| crystal | symmetry | case | functional | length of the defect's O-O bond [Å] |
|---|---|---|---|---|
| HfO2 | Pca21 | interstitial O, charge 0, at a 3-fold site of O, C1 symmetry | PBEsol at r2SCAN's lattice | 1.452 |